A Rh dopant on a Co site (Rh_Co) (12-fold site) in CrCo5As in P4/mmm (1 out of 20) was studied in GGA-PBEsol, where its substitutional energy equals 0.05 eV.

Sn substituting for P in ZrP2S6 in P42/m (1 in 8) was studied in BLYP (remark: doubtful: it includes the strain energy of another functional's geometry), where its substitutional energy equals 1.40 eV.